Calculated properties

r2SCAN+rVV10 run on C₆O₂F₄ (fluoranil) (space group P2₁/c), (111̄) slab finished: γ_surf = 0.17 J m⁻²
r²SCAN run on In2SnSe (space group I-42d), (110) surface finished: γ_surf = 0.39 J m⁻²
r²SCAN run on Co₅SiB₂ (114) (space group I4/mcm) finished: γ_surf = 2.44 J m⁻²
r2SCAN+rVV10 run on SnMgAg₂Te₄ (001) (space group I4̄2m) finished: γ_surf = 0.31 J m⁻²
r2SCAN+rVV10 run on P (phosphorus) (space group C2/m), (111̄) slab finished: γ_surf = 0.15 J m⁻²
r²SCAN run on NiTi₂Zr (132) (space group Cmcm), spin polarization neglected finished: γ_surf = 2.20 J m⁻²
r²SCAN run on V₆GeP (201) (space group Pm3̄) finished: γ_surf = 2.49 J m⁻²
r²SCAN run on In₂RhNd (130) (space group Cmcm) finished: γ_surf = 0.98 J m⁻²
r²SCAN run on Sn₂Zn₂AsP₃ (101) (space group C2) finished: γ_surf = 0.83 J m⁻²
r2SCAN+rVV10 run on CdSbP (112̄) (space group C2) finished: γ_surf = 0.59 J m⁻²
r2SCAN+rVV10 run on AgTe₅ (110) (space group Cmcm) finished: γ_surf = 0.37 J m⁻²
r²SCAN run on Ca₂As (100) (space group I4/mmm) finished: γ_surf = 0.69 J m⁻²
r²SCAN run on GaNb₃Si (130) (space group Cmmm) finished: γ_surf = 2.62 J m⁻²
r2SCAN+rVV10 run on ZnCd₂Te₃ (101) (space group Cc) finished: γ_surf = 0.39 J m⁻²
r²SCAN run on W₂N₃ (ditungsten trinitride) (space group Cm), (011) slab finished: γ_surf = 2.40 J m⁻²
r²SCAN run on Ir₇Fe₅ (010) (space group Cmmm) finished: γ_surf = 2.82 J m⁻²